First-principles data

With RPBE//rev-vdW-DF2, we obtain for Mo(C6H6)(CO)3* dissociation into Mo(CO)3* and C6H6* on Mo(110) (remark: this method puts whole depositions too far uphill) a Δ$_r$E for separately adsorbed species of -0.46 eV.

With optB88-vdW//rev-vdW-DF2, we obtain for cyclo[C(CH(CH$_3$)$_2$)CH(O)CHC(CH$_2$)CHCH](ads) → cyclo[C(C(CH$_3$)$_2$)CH(O)CHC(CH$_2$)CHCH](ads) + H(ads) on Ru(0001) (remark: not checked against measurements) a Δ$_r$E for separately adsorbed species of 0.06 eV.